At the DFT (r2SCAN) level, monoclinic Cu4Ti3O8 (P2/m, monoclinic) (element: Li) shows a computed band gap once filled with Li of 0.00 eV. According to DFT (r2SCAN), γ′-V2O5 (element: Li) has a computed band gap once filled with Li of 0.06 eV.